Computed values

1. inverse Heusler Mn2CoAl (space group F-43m), +0.8% biaxial strain in the (001) plane: DFT (PBEsol) (remark: doubtful) mass density 7.166 g/cc, mean nearest-neighbour (NN) spacing 2.452 Å, shortest bond length from Mn to its first coordination sphere 2.452 Å, longest center-to-vertex distance in the Mn coordination polyhedron 2.452 Å, (001) out-of-plane strain -0.734 %
2. HfZr2NbO8 (space group I-4): DFT (PBEsol) mass density 7.389 g/cc, mean nearest-neighbour (NN) spacing 2.031 Å, lattice parameter a 5.047 Å, c 10.27 Å, avg. NN distance at the Nb site (4 neighbors) 1.982 Å